With r2SCAN+rVV10, we obtain for K2MgGeSe3S (space group Cm) a mixing enthalpy with respect to I-42m K2MgGeSe4 and I-42m K2MgGeS4 of 3.873 meV atom⁻¹.